Calculated properties

trigonal ScInGaN3(11-20) [P3m1] (6.3 Å film) was studied in GGA-PBEsol, where its surface energy σ equals 1.85 J/m². monoclinic ScCu3In2O6(010) [C2/m] (4.9 Å film) was studied in GGA-PBE (remark: doubtful: it includes the strain energy of another functional's geometry), where its surface energy σ equals 0.89 J/m². Within MACE-MPA-0 (machine-learned potential), tetragonal Pb2SSe(110) [P4/mmm] (12.0 Å film) is found to have a surface energy σ of 0.13 J/m². tetragonal Ca2Sb(100) [I4/mmm] (4.7 Å film) was studied in PET-OMat-S (machine-learned potential), where its surface energy σ equals 0.44 J/m². tetragonal SnGeO4(001) [I41/a] (8.0 Å film) was studied in GGA-PBEsol, where its surface energy σ equals 0.80 J/m². monoclinic Ni2GeSi(010) [P21/m] (5.1 Å film) was studied in MACE-MPA-0 (machine-learned potential), where its surface energy σ equals 1.57 J/m². The (110) surface of Nb2Cr2CN [P4mm] (8.6 Å film) was studied in r²SCAN (remark: doubtful), where its surface energy σ equals 2.04 J/m². Within GGA-PBEsol, orthorhombic HfZrSi2(100) [Pmn21] (3.8 Å film) is found to have a surface energy σ of 2.14 J/m². The (11-20) surface of CaCd2As2 [P-3m1] (8.7 Å film) was studied in WC (remark: doubtful: it includes the strain energy of another functional's geometry), where its surface energy σ equals 0.79 J/m². tetragonal Ga3NSb2(100) [I-4m2] (5.8 Å film) was studied in r²SCAN, where its surface energy σ equals 0.41 J/m². tetragonal HgMgS2(110) [P4/mmm] (5.3 Å film) was studied in GGA-PBEsol, where its surface energy σ equals 0.34 J/m². tetragonal NaC(110) [I41/acd] (4.7 Å film) was studied in GGA-PBEsol, where its surface energy σ equals 0.41 J/m². Within PET-OMat-S (machine-learned potential), orthorhombic HfTa2Ge2Si4(001) [C222] (6.7 Å film) is found to have a surface energy σ of 2.07 J/m². trigonal NiSi2(0001) [P-3m1] (10.6 Å film) was studied in GGA-PBEsol, where its surface energy σ equals 1.75 J/m². The (001) surface of ZrGeO4 [I41/a] (7.9 Å film) was studied in GGA-PBEsol, where its surface energy σ equals 1.09 J/m². Within GGA-PBE, trigonal MgCd3Se2Te2(11-20) [P3m1] (4.5 Å film) is found to have a surface energy σ of 0.18 J/m². The (311) surface of fluorite-type CoSi2 [Fm-3m] (4.8 Å film) was studied in PET-OMat-S (machine-learned potential), where its surface energy σ equals 1.85 J/m². tetragonal Li4SrN2(110) [I41/amd] (4.0 Å film) was studied in GGA-PBEsol, where its surface energy σ equals 1.44 J/m². half-Heusler TiFeSb(110) (10.4 Å film) was studied in BLYP (remark: doubtful: it includes the strain energy of another functional's geometry), where its surface energy σ equals 1.18 J/m². rhombohedral NaYO2(11-20) [R-3m] (5.1 Å film) was studied in MACE-MPA-0 (machine-learned potential), where its surface energy σ equals 1.47 J/m². rocksalt MgO(001) (8.5 Å film) was studied in rigid-ion Morse (force field), where its surface energy σ equals 1.11 J/m². Measurements on it find a surface energy of 1.2 J/m² ((001) face, extrapolated to 0 K). monoclinic PdNiGeSi(010) [P21/m] (5.2 Å film) was studied in SevenNet-0 (machine-learned potential), where its surface energy σ equals 0.98 J/m². tetragonal SnO2(100) [P42/nmc] (14.4 Å film) was studied in SevenNet-0 (machine-learned potential), where its surface energy σ equals 0.75 J/m². monoclinic Sc2O3(100) [C2/m] (22.6 Å film) was studied in GGA-PBE (remark: doubtful: it includes the strain energy of another functional's geometry), where its surface energy σ equals 1.01 J/m². Within LDA, trigonal SrBi2O6(11-20) [P-31m] (11.1 Å film) (remark: doubtful: it includes the strain energy of another functional's geometry) is found to have a surface energy σ of 1.19 J/m². cubic K(111) [Im-3m] (21.4 Å film) was studied in PBE+D2 (remark: doubtful: it includes the strain energy of another functional's geometry), where its surface energy σ equals 0.15 J/m². In experiments on K (bcc, Im-3m), the mean surface energy is 0.149 J/m². hexagonal ZrMoN2(11-20) [P-6m2] (5.5 Å film) was studied in GGA-PBE, where its surface energy σ equals 0.97 J/m². Within GGA-PBEsol, rocksalt ZnO(110) [Fm-3m] (4.5 Å film) is found to have a surface energy σ of 1.79 J/m². Within GGA-PBE, orthorhombic Ta2VC3(001) [Immm] (13.7 Å film) (remark: doubtful: it includes the strain energy of another functional's geometry) is found to have a surface energy σ of 3.41 J/m². tetragonal MnNi2(110) [I4/mmm] (3.7 Å film) was studied in MEAM (force field), where its surface energy σ equals 1.83 J/m². Within GGA-PBE, a (110) slab of monteponite (CdO) (10.1 Å film) is found to have a surface energy σ of 1.14 J/m². Experiment gives CdO (Fm-3m) a mean surface energy of 0.5 J/m² (rough surface enthalpy from heat of dissolution of powder, heat of solution calorimetry). Within GGA-PBE, monoclinic AlB2N3(010) [Cm] (6.6 Å film) is found to have a surface energy σ of 1.34 J/m².